{"formula": "trigonal CoTiTeO6", "sg": "P-31c", "xc": "r2SCAN+U", "mean Bader atomic volume of cobalt [Å^3]": 9.8, "mean Bader atomic volume of titanium [Å^3]": 6.8, "mean Bader atomic volume of tellurium [Å^3]": 8.4, "mean Bader atomic volume of oxygen [Å^3]": 12.5}
{"formula": "orthorhombic YAgZn2", "sg": "Cmcm", "xc": "DFT-r2SCAN", "mean Bader atomic volume of yttrium [Å^3]": 16.4, "mean Bader atomic volume of silver [Å^3]": 22.9, "mean Bader atomic volume of zinc [Å^3]": 18.3}
{"formula": "monoclinic Ca2HfNbN4", "sg": "P2/m", "xc": "DFT-r2SCAN", "mean Bader atomic volume of calcium [Å^3]": 11.3, "mean Bader atomic volume of hafnium [Å^3]": 10.7, "mean Bader atomic volume of niobium [Å^3]": 10.9, "mean Bader atomic volume of nitrogen [Å^3]": 13.9}
{"formula": "Sn2SiSe4", "sg": "P21/c", "xc": "r2SCAN+rVV10", "mean Bader atomic volume of tin [Å^3]": 26.1, "mean Bader atomic volume of silicon [Å^3]": 8.0, "mean Bader atomic volume of selenium [Å^3]": 34.2}
{"formula": "orthorhombic FrCuZrSe3", "sg": "Cmcm", "xc": "r2SCAN+rVV10", "mean Bader atomic volume of francium [Å^3]": 39.2, "mean Bader atomic volume of copper [Å^3]": 13.8, "mean Bader atomic volume of zirconium [Å^3]": 13.5, "mean Bader atomic volume of selenium [Å^3]": 31.9}
{"formula": "tetragonal La2IrAu3Al4", "sg": "P-4m2", "xc": "DFT-r2SCAN", "mean Bader atomic volume of lanthanum [Å^3]": 21.7, "mean Bader atomic volume of iridium [Å^3]": 29.1, "mean Bader atomic volume of gold [Å^3]": 32.0, "mean Bader atomic volume of aluminum [Å^3]": 8.5}
{"formula": "orthorhombic BaAg10Zn2", "sg": "Fmmm", "xc": "DFT-r2SCAN", "mean Bader atomic volume of barium [Å^3]": 25.2, "mean Bader atomic volume of silver [Å^3]": 19.5, "mean Bader atomic volume of zinc [Å^3]": 14.5}
{"formula": "triclinic C24H44Cu2O10", "sg": "P-1", "xc": "r2SCAN+rVV10", "mean Bader atomic volume of copper [Å^3]": 9.1, "mean Bader atomic volume of hydrogen [Å^3]": 7.2, "mean Bader atomic volume of carbon [Å^3]": 8.0, "mean Bader atomic volume of oxygen [Å^3]": 14.6}
{"formula": "triclinic KAgSn2Br6", "sg": "P1", "xc": "r2SCAN+rVV10", "mean Bader atomic volume of potassium [Å^3]": 22.0, "mean Bader atomic volume of silver [Å^3]": 21.5, "mean Bader atomic volume of tin [Å^3]": 26.1, "mean Bader atomic volume of bromine [Å^3]": 36.6}
{"formula": "hexagonal W2Fe3Co", "sg": "P63/mmc", "xc": "DFT-r2SCAN", "mean Bader atomic volume of tungsten [Å^3]": 16.0, "mean Bader atomic volume of iron [Å^3]": 10.9, "mean Bader atomic volume of cobalt [Å^3]": 11.4}
{"formula": "SrPt", "sg": "P63/mmc", "xc": "DFT-r2SCAN", "mean Bader atomic volume of strontium [Å^3]": 20.2, "mean Bader atomic volume of platinum [Å^3]": 34.9}
{"formula": "cubic NaBaRhH6", "sg": "F-43m", "xc": "DFT-r2SCAN", "mean Bader atomic volume of sodium [Å^3]": 10.5, "mean Bader atomic volume of barium [Å^3]": 26.0, "mean Bader atomic volume of rhodium [Å^3]": 17.9, "mean Bader atomic volume of hydrogen [Å^3]": 10.5}
{"formula": "hexagonal BaPdAs", "sg": "P63/mmc", "xc": "r2SCAN+rVV10", "mean Bader atomic volume of barium [Å^3]": 26.5, "mean Bader atomic volume of palladium [Å^3]": 24.0, "mean Bader atomic volume of arsenic [Å^3]": 26.9}
{"formula": "BaAg2GaSn", "sg": "P4/nmm", "xc": "DFT-r2SCAN", "mean Bader atomic volume of barium [Å^3]": 27.2, "mean Bader atomic volume of silver [Å^3]": 24.5, "mean Bader atomic volume of gallium [Å^3]": 20.9, "mean Bader atomic volume of tin [Å^3]": 28.2}
{"formula": "cubic anhydrous zinc sulfate (ZnSO4)", "sg": "F-43m", "xc": "DFT-r2SCAN", "mean Bader atomic volume of zinc [Å^3]": 10.8, "mean Bader atomic volume of sulfur [Å^3]": 3.3, "mean Bader atomic volume of oxygen [Å^3]": 17.4}
{"formula": "orthorhombic SrIrIn4", "sg": "Cmcm", "xc": "DFT-r2SCAN", "mean Bader atomic volume of strontium [Å^3]": 19.6, "mean Bader atomic volume of iridium [Å^3]": 26.1, "mean Bader atomic volume of indium [Å^3]": 25.2}